Computed values

polar orthorhombic (Pca21) ZrO2 with Y on 6.25% of the cation sites, compensating vacancies on 1.56% of the O sites and uncompensated vacancies on 3.12% of the O sites, stress-free, one quasi-random Zr30Y2O61 cell, uniform polarization reversal through the tetragonal structure by LDA (remark: the same calculation in r2SCAN+rVV10 missed its lab check; real films switch at far lower fields) -> intrinsic coercive field from the path's steepest slope (forward) 12.7 MV/cm, intrinsic coercive field from the path's steepest slope (backward) 8.2 MV/cm
amorphous Si3N4 with 4.3 NH2 and 4.3 NH per nm², bis(ethylcyclopentadienyl)ruthenium adsorbed on a full inhibitor layer of acetic acid (bound by AcOH + NH2* → C2H3O2* + NH3; 4.3 per nm²), 1.16 nm² cell by r²SCAN+rVV10 (remark: one patch of a glass that a learned potential made; the slab has a lower form) -> shortest distance from the molecule's Ru to the surface's H 2.82 Å, height of the precursor's Ru above the undisturbed layer's top heavy atom 0.8 Å, net Bader charge of the adsorbed molecule 0.04 e
gas-phase dissociation Mo(NtBu)F → MoF + NtBu by B2GP-PLYP-D3(BJ)//ωB97X-D3(BJ) (remark: not checked against measurements) -> bond dissociation energy at 0 K 5.13 eV
reaction InCl(AsH$_3$)(g) + e⁻ → In(AsH$_3$)(g) + Cl⁻(g) by PBE0-D3(BJ)//ωB97X-D3(BJ) (remark: not checked against measurements) -> thermochemical threshold energy at 0 K 0.92 eV
the reaction SiH2F* → SiHF* + H* on Si-terminated C54-TiSi2(111) by harmonic transition-state theory on RPBE//rev-vdW-DF2 -> log10 of the forward rate constant in s⁻¹ (200 °C) 11.5, log10 of the forward rate constant in s⁻¹ (300 °C) 11.8, log10 of the forward rate constant in s⁻¹ (400 °C) 12.0, log10 of the backward rate constant in s⁻¹ (300 °C, per site at unit coverages) 8.5
amorphous indium gallium zinc oxide with an atomic ratio of In:Ga:Zn = 2:1:2, O atom (neighbours Zn at 2.01 Å (which has 4 O), Zn at 2.03 Å (4 O), In at 2.14 Å (5 O), In at 2.31 Å (4 O); 2.43 Å from the defect) at an O vacancy (charge 0; the missing O was bonded to 3 In and 1 Ga; nearest metals Ga at 1.6 Å, In at 1.9 Å, In at 2.4 Å, In at 2.4 Å and Ga at 3.5 Å), broadening of 1 eV, energy axis shifted so the ZnO peak matches experiment by LAK with a full core hole on r²SCAN geometries (remark: such values missed their lab check; a learned potential made the glass) -> onset of the O K-edge absorption (where the cross-section reaches 0.25 Mb) 531.29 eV, centroid of the O K-edge absorption (over 528 to 548 eV) 538.32 eV, peak energy of the O K-edge absorption (1st of 4 peaks) 532.5 eV, peak energy of the O K-edge absorption (2nd of 4 peaks) 534.8 eV, peak energy of the O K-edge absorption (3rd of 4 peaks) 536.9 eV, peak energy of the O K-edge absorption (4th of 4 peaks) 540.7 eV
single Co adatom on clean NiSi(010) (Pnma setting with b as the shortest axis) by r²SCAN+rVV10 (remark: functionals disagree on its spin; the thin slab distorts; the surface is metastable, as it has a lower form) -> distance to the nearest Si atom (at its lowest site) 2.23 Å, height above the clean surface's outermost atom (at its lowest site) 0.43 Å, Bader charge (at its lowest site) -0.24 e, magnitude of its Hirshfeld spin moment (at its lowest site) 1.12 μB
chlorine interstitial defect in amorphous In-Ga-Zn oxide of metal composition In:Ga:Zn = 1:4:1, position occupied in the -1 charge state by chloride, with bond distances of 2.33 Å (Zn–Cl) and 2.71 Å (In–Cl), ε$_F$ at the CBM, Cl chemical potential taken from ½Cl$_2$ by HSE06 (relaxed in HSE06) (remark: a learned potential made the glass; not checked against measurements; one site in one model) -> formation energy (charge -1) -1.14 eV
zinc-blende aluminum phosphide [#216], In$_{\mathrm{Al}}$ center, charge state 0, 1×10²⁰ defects per cm³ by r²SCAN + T-matrix and Boltzmann transport (remark: this method missed its lab check) -> mean phonon-defect scattering rate (1 THz) 0.50 ns⁻¹, mean phonon-defect scattering rate (1.5 THz) 4.8 ns⁻¹, mean phonon-defect scattering rate (2 THz) 55 ns⁻¹, mean phonon-defect scattering rate (3 THz) 120 ns⁻¹, mean phonon-defect scattering rate (4 THz) 70 ns⁻¹, mean phonon-defect scattering rate (6 THz) 64 ns⁻¹
gaseous Mo(HCOO)(OH)I2 by ωB97M-V//ωB97X-D3(BJ) (remark: the singlet is spin-contaminated, so the true gap may be twice this) -> energy of the singlet relative to the triplet 34.9 kJ/mol
bare Ir(111), C atom (in CH2; bonded to 2 H, and to 2 Ir of the surface) of the adsorbed product of the step Me* → CH2* + H* (earlier: Me is adsorbed alone), coverage 0.98 per nm² by r²SCAN+rVV10 (remark: the product may have lower forms) -> bond length C-H 1.09 Å, shortest bond length C-Ir (to the surface) 2.05 Å, longest bond length C-Ir (to the surface) 2.08 Å, height above the adsorbate-free surface's top heavy atom 1.7 Å
amorphous In-Zn mixed oxide with a molar In-to-Zn ratio of 1:1, metal atom (of those within 4 Å) whose 1s level changes most at an O vacancy (charge +2) by r²SCAN ΔSCF (remark: not checked against measurements; a learned potential made the glass; without the cell's charged background, about 0.2 eV higher per unit of positive charge; some sites aren't minima in HSE06; some sites include a lasting rearrangement of the glass) -> core-level In 3d binding-energy shift (relative to its element's mean in the defect-free film, mean over 7 sites where that is In) 0.11 eV, core-level In 3d binding-energy shift (relative to its element's mean in the defect-free film, lowest of 7 sites where that is In) -0.28 eV, core-level In 3d binding-energy shift (relative to its element's mean in the defect-free film, highest of 7 sites where that is In) 0.37 eV